At the rev-vdW-DF2 level, scandium substituting for hafnium (Sc_{Hf}) in Hf2Ge (#140) (1 in 16) shows a density of states within about 0.4 eV of the Fermi level of 0.486 states/eV per atom.